Computed values

bare monoclinic HfO2(001), surface Hf atom (bonded to 6 O, and to Cl of the adsorbate; 1.1 Å below the adsorbate-free surface's top heavy atom; one of 2 alike) beside intact adsorbed SiCl4, coverage 0.95 per nm² by HSE06 ΔSCF on r²SCAN+rVV10 geometries (remark: its lab check passed, but had no case like this; the surface is metastable, as it has a lower form; at best metastable, as a reacted form is lower; less sure for a transition metal in a compound) -> Hf 4f7/2 binding energy shift relative to the substrate peak 0.20 eV